With r2SCAN+rVV10, we obtain for hexagonal SrIn₂P₂(0001) grown on cubic BaSnO₃(100), coincidence cell 2 a separation work of 1.53 J/m2, a smallest cross-interface atomic separation of 2.12 Å and an interfacial dipole shift of 0.427 eV.

With r2SCAN+rVV10, we obtain for sulvanite-type Cu₃VSe₄(110) grown on tetragonal SnO₂(100) a separation work of 0.769 J/m2, a smallest cross-interface atomic separation of 1.90 Å and an interfacial dipole shift of -1.42 eV.

With r2SCAN+rVV10, we obtain for orthorhombic Y₃Ge₅(011) grown on cubic MgPd(100) a separation work of 2.78 J/m2, a smallest cross-interface atomic separation of 2.39 Å and a ΔΦ (Y₃Ge₅ relative to MgPd) of -0.342 eV.

With r2SCAN+rVV10, we obtain for P-3m1 Nd2O3(01-11) on P-3m1 Er2O2Se(0001), fit 2 a separation work of 1.83 J/m2, a smallest cross-interface atomic separation of 2.24 Å and an interfacial dipole shift of -0.618 eV.

With r2SCAN+rVV10, we obtain for Fm-3m Al(111) on I41/a NbO2(101) (remark: this method failed a lab check: work of separation) a separation work of 1.14 J/m2.

Calculations on orthorhombic CsS(101) grown on orthorhombic Y₃TaO₇(100) with r2SCAN+rVV10 yield a separation work of 0.895 J/m2, a smallest cross-interface atomic separation of 2.82 Å and an interfacial dipole shift of -0.470 eV.

Calculations on hexagonal Ti₂AlC(0001) grown on TiSi₂(001) [Fddd] with r2SCAN+rVV10 yield a separation work of 4.30 J/m2, a smallest cross-interface atomic separation of 2.50 Å and a ΔΦ (Ti₂AlC relative to TiSi₂) of 1.05 eV.

With r2SCAN+rVV10, we obtain for cubic TiN(100) grown on hexagonal AcBr₃(101̄1) (remark: this method failed a lab check: work of separation) a separation work of 0.308 J/m2.

With r2SCAN+rVV10, we obtain for orthorhombic Mo₂C(010) grown on rhombohedral AlF₃(011̄2) (remark: this method failed a lab check: work of separation) a separation work of 1.15 J/m2.

With r2SCAN+rVV10, we obtain for Fm-3m Cu(110) on R-3m RbTmO2(10-14), fit 2 (remark: this method failed a lab check: work of separation) a separation work of 1.25 J/m2.

With r2SCAN+rVV10, we obtain for In(101)/C-terminated tungsten carbide-structured WC(0001) an ideal work of separation (W_sep) of 2.89 J/m2, a work of adhesion (limited to the metal's work of cohesion) of 1.03 J/m2, a θ_c of 0 degrees and an interfacial spacing d of 1.68 Å.

Calculations on tetragonal Mo₂B(101) grown on fcc Cu(111), coincidence cell 2 with r2SCAN+rVV10 yield a separation work of 3.70 J/m2, a smallest cross-interface atomic separation of 2.21 Å and a ΔΦ (Mo₂B relative to Cu) of -0.828 eV.

With r2SCAN+rVV10, we obtain for R-3c Cr2O3(01-12) on I-4 ZnGa2S4(100) a separation work of 0.478 J/m2, a smallest cross-interface atomic separation of 2.41 Å and an interfacial dipole shift of 0.445 eV.

Calculations on cubic CaTe(100) grown on cubic InP(110) with r2SCAN+rVV10 yield a separation work of 0.365 J/m2, a smallest cross-interface atomic separation of 2.86 Å and an interfacial dipole shift of -0.824 eV.

Calculations on Cu(111)/Hf-terminated orthorhombic perovskite-structured SrHfO₃(010) with r2SCAN+rVV10 (remark: this method failed a lab check: a work of adhesion's change between two substrates) yield an ideal work of separation (W_sep) of 1.19 J/m2, a work of adhesion (limited to the metal's work of cohesion) of 1.19 J/m2 and a θ_c of 111 degrees.

With r2SCAN+rVV10, we obtain for α2-Ti₃Al(0001) grown on tetragonal InGaAs₂(100) [zincblende (110)] (remark: this method failed a lab check: work of separation) a separation work of 2.41 J/m2.

Calculations on monoclinic Li₃TaO₄(001) grown on cubic SrTiO₃(100) with r2SCAN+rVV10 yield a separation work of 1.40 J/m2, a smallest cross-interface atomic separation of 1.94 Å and an interfacial dipole shift of -0.213 eV.

With r2SCAN+rVV10, we obtain for rhombohedral B(101̄1) grown on monoclinic Y₂Si₂O₇(010) a separation work of 2.42 J/m2, a smallest cross-interface atomic separation of 1.44 Å and an interfacial dipole shift of 2.91 eV.

With r2SCAN+rVV10, we obtain for rhombohedral GaF₃(101̄1) grown on cubic BaSe(100), coincidence cell 2 a separation work of 0.976 J/m2, a smallest cross-interface atomic separation of 2.31 Å and an interfacial dipole shift of 2.24 eV.

Calculations on tetragonal CdSnAs₂(110) grown on trigonal SiO₂(011̄1) with r2SCAN+rVV10 yield a separation work of 0.441 J/m2, a smallest cross-interface atomic separation of 1.82 Å and an interfacial dipole shift of -0.252 eV.

With r2SCAN+rVV10, we obtain for orthorhombic SrCaSi(001) grown on monoclinic As₂Te₃(100) a separation work of 0.814 J/m2, a smallest cross-interface atomic separation of 2.55 Å and an interfacial dipole shift of -1.85 eV.

Calculations on orthorhombic Ca₂SiO₄(010) grown on tetragonal CuGaS₂(101) with r2SCAN+rVV10 yield a separation work of 1.43 J/m2, a smallest cross-interface atomic separation of 1.84 Å and an interfacial dipole shift of -2.97 eV.

Calculations on hexagonal La(0001) grown on tetragonal MnPd(110) with r2SCAN+rVV10 yield a separation work of 2.41 J/m2, a smallest cross-interface atomic separation of 2.84 Å and a ΔΦ (La relative to MnPd) of -0.833 eV.

With r2SCAN+rVV10, we obtain for P4/mmm MnIr(112) on R-3 MnTiO3(10-14) (remark: this method failed a lab check: work of separation) a separation work of 1.78 J/m2.